crystal  system  functional  remark  E_mix (reference: PtSeTe and PtSTe sheets of the same type) [meV per atom]
Pt2SeSTe2  sheet  PBE  doubtful: it includes the strain energy of another functional's geometry  -2.067